Calculated properties

PBEsol ΔSCF on r2SCAN geometries gives the tin–cadmium complex (Sn_In–Cd_In) in zincblende InP (charge 0, atom: P with 1 Sn at 2.50 Å, 2 In at 2.57 Å and 1 Cd at 2.58 Å, 2.5 Å from the defect) (remark: such values missed their lab check, which had only other elements; one k-point can split like atoms by about 0.3 eV) a core-level P 2p binding-energy shift (relative to the perfect crystal) of 0.12 eV.
r2SCAN ΔSCF gives antimony at the gallium position (Sb_Ga) in zincblende GaP (charge 0, atom: P with 3 Ga at 2.39 Å and 1 Sb at 2.61 Å, 2.6 Å from the defect) (remark: such values missed their lab check, which had only other elements; one k-point can split like atoms by about 0.3 eV) a core-level P 2p binding-energy shift (relative to the perfect crystal) of 0.33 eV, an initial-state part of the P 2p shift (relative to the perfect crystal) of 0.48 eV and a final-state (screening) part of the P 2p shift (relative to the perfect crystal) of -0.15 eV.